First-principles data

Formula & Space group & Case & Method & Remark & Surface formation energy [J m⁻²] \\
\hline
Ni3AuSn6 & R-3m, #166 & (11-20) slab, thickness t = 4.3 Å & r²SCAN & - & 0.81 \\
RuCo2Ni3Al6 & P2/m & (100) surface, 12.1 Å film & BLYP & doubtful: it includes the strain energy of another functional's geometry & 1.34 \\
ZrPd2Zn2 & P4/mbm, #127 & (101) slab, thickness t = 10.6 Å & rev-vdW-DF2 & doubtful: it includes the strain energy of another functional's geometry & 1.68 \\
Ti3Ta2Ru4Co & P4mm, #99 & (110) slab, thickness t = 8.6 Å & HISS & doubtful: it includes the strain energy of another functional's geometry & 2.53 \\
Hf5NbFe4 & P4/mmm, #123 & (101) slab, thickness t = 9.2 Å & r²SCAN & doubtful: it includes the strain energy of another functional's geometry & 2.55 \\
Cu2GeS3 & Cmc21, #36 & (010) slab, thickness t = 9.6 Å & HISS & doubtful: it includes the strain energy of another functional's geometry & 0.35 \\
Rh4Pt5Zn & P4/mmm & (101) surface, 8.1 Å film & HSE06 & doubtful: it includes the strain energy of another functional's geometry & 2.15 \\
IrNi5Zn6 & Cmmm, #65 & (010) slab, thickness t = 18.3 Å & LDA & doubtful: it includes the strain energy of another functional's geometry & 2.55 \\